Compound, Space group, Functional, Remark, Energy of mixing from Ca2Rh3Mg and Sr2Rh3Mg in the R-3m structure [meV/atom]
rhombohedral SrCa3Rh6Mg2, R3m, rev-vdW-DF2, doubtful: it includes the strain energy of another functional's geometry, 4.998